Computed values

w-AlN, pair made of zirconium substituting for aluminum and zirconium substituting for aluminum, charge -1, spin 1/2, about Cs symmetry, nucleus: Al with 4 N at 1.80 to 1.92 Å, 3.2 Å from the atom with the most spin, mean of 2 alike
functional: DD-PBE0 on HSE06 geometries
²⁷Al CQ: -5.01 MHz
atomic spin population (Voronoi partitioning): 0.007 electrons

theta-Al₂O₃, pair made of hafnium substituting for aluminum and hafnium substituting for aluminum, charge +1, spin 1/2, on the Al site with 6 O at a mean 1.93 Å and the Al site with 6 O at a mean 1.93 Å, about Cs symmetry, nucleus: Al with 6 O at 1.84 to 2.01 Å, 3.01 Å from the atom with the most spin, mean of 2 alike
functional: PBEsol on HSE06 geometries
²⁷Al CQ: -1.70 MHz
atomic spin population (Voronoi partitioning): 0.003 electrons